First-principles data

Calculations on an O atom (neighbours Zn at 1.89 Å (which has 4 O), In at 2.06 Å (5 O), In at 2.10 Å (5 O)) in amorphous InGaZnO4 of low density (4.75 g/cm³) (defect-free, quenched sample 5, 1 eV broadening, energy scale calibrated to ZnO's measured peak) with LAK with a full core hole on r2SCAN geometries (remark: not checked against measurements; a learned potential made the glass) yield an oxygen K-edge photoabsorption cross section at peak 1 of 4 of 0.90 Mb, an O K-edge XAS intensity at the top of peak 2 of 4 (as a cross section) of 0.74 Mb, an absolute height of the 3rd of 4 oxygen K-edge absorption peaks of 0.68 Mb and an O K-edge XAS peak cross-section (peak 4 of 4) of 0.39 Mb.